First-principles data

* clean Ta(110) surface, surface Ta atom (bonded to H and 10 Ta, and to P of the adsorbate; 0.1 Å above the adsorbate-free surface's top heavy atom; Ta-Ta 2.86 to 3.31 Å, Ta-adsorbate P 2.61 Å) beside reacted PH3 (split into P (on Ta) and 3 × H (on Ta)), coverage 0.81 per nm²: RPBE ΔSCF on r²SCAN+rVV10 geometries (remark: its lab check passed, but had no case like this; other products may be lower) core-level Ta 4f7/2 binding energy (from the Fermi level, calibrated to one measured line) 22.15 eV, core-level Ta 4f7/2 binding-energy shift (relative to the substrate's own line) 0.58 eV
* bare θ-TaN(0001), ending in Ta, surface Ta atom (bonded to 3 N and H, and to C of the adsorbate; level with the adsorbate-free surface's top heavy atom; one of 2 alike) beside reacted SiMe3Cl (split into C2H6Si (on Ta), CH3 (on Ta) and Cl (on Ta)), coverage 1.12 per nm²: RPBE ΔSCF on r²SCAN+rVV10 geometries (remark: its lab check passed, but had no case like this; the surface is metastable, as it has a lower form; its calibration, in a metal, may not carry over; other products may be lower) core-level Ta 4f7/2 binding energy (from the Fermi level, calibrated to one measured line) 22.64 eV